compound; case; theory; remark; Δz above the uppermost heavy atom of the adsorbate-free surface [Å]
pristine wurtzite ZnO(10-10); "F atom (bonded to Mo; F-Mo 1.85 Å) of intact adsorbed MoF6, areal coverage of 0.75 per square nanometer"; r²SCAN+rVV10; "at best metastable, as a reacted form is lower; a bond of the surface opens"; 3.5